r2SCAN+U run on cobalt pyroarsenate (Co2As2O7) [Cc, monoclinic] finished: V_avg (vs. Li, lower cutoff 1.5 V) = 2.75 V, lithium storage capacity with a lower cutoff voltage of 1.5 V = 371 mAh/g, volume change on Li uptake down to 1.5 V = 30 %, theoretical Co redox share of the capacity, assuming full reduction = 76 %